DFT results

CaMnF6 (P312) / DFT-r2SCAN / cell volume per atom: 13.5 Å³ per atom
Al3B4P5As2 (Imm2), -0.75% biaxial strain in the (010) plane / PET-OMAD-S+D3(BJ) (machine-learned potential) / cell volume per atom: 15.0 Å³ per atom